Computed values

Q: What does RPBE give for CdLi₂Cl₄ [P2₁/m, no. 11] (compare: mixture)?
A: The volume in RPBE is 25.46 Å³ per atom and the formation energy in RPBE is -1.465 eV per atom.

Q: What does HSE give for AlIn₃F₆ [Immm, no. 71]?
A: The theoretical band gap is 3.5 eV.

Task: estimate the GGA-PBE result for Fe₂NaCsO₄ [Pma2, no. 28].
Answer: density 3.97 g/cm³, energy above competing phases 20 meV/atom and cohesive energy 4.50 eV/atom

Q: What does r²SCAN+U+rVV10 give for Mn₃O₅ [C2/c, no. 15]?
A: The density is 5.02 g/cm³, the energy above competing phases is 43 meV/atom and the states at Fermi level is 0.23 per eV per atom.

Task: estimate the HSE result for Rb2ZrAs2 [Ibam].
Answer: theoretical least direct gap 1.21 eV, density 3.66 g/cm³ and energy above competing phases -40 meV/atom

When VSi2 (P6222) is measured, the band gap is 0 eV (a metal, no gap).
Q: What does r²SCAN give for hexagonal vanadium disilicide?
A: The theoretical band gap is 0.0 eV.

Q: What does r²SCAN+rVV10 give for Co₃Mn₅Si₂ [I4₁md, no. 109]?
A: The volume is 12 Å³ per atom.

Q: What does r²SCAN give for Fe₂CaSe₄ [Cccm, no. 66]?
A: The net magnetic moment is 0.0 μB per atom.

As measured, Rb2O2 (Immm) has a formation enthalpy of -472 kJ/mol, or -1.22 eV/atom (298 K).
Task: estimate the r²SCAN result for Rb2O2 [P-62m].
Answer: formation energy -1.1 eV per atom

Q: What does r²SCAN+rVV10 give for MgH6C2O6S2 [P-3]?
A: The volume is 12 Å³ per atom.

Task: estimate the r²SCAN result for MnLiNaO₃ [C2/m, no. 12].
Answer: volume 9 Å³ per atom

Task: estimate the r²SCAN+U+rVV10 result for WHI2 [Imm2].
Answer: density 5.93 g/cm³ and energy above competing phases 182 meV/atom